- CdHg4SeS3Te [C222]: r²SCAN energy of mixing from CdHg4Se4Te and CdHg4S4Te in the I-4m2 structure 6.870 meV/atom
- ordered Cd0.2Hg0.8Se0.6S0.2Te0.2 [C2221]: HSE06 (remark: doubtful: it includes the strain energy of another functional's geometry) energy of mixing from CdHg4Se4Te and CdHg4S4Te in the I-4m2 structure 6.104 meV/atom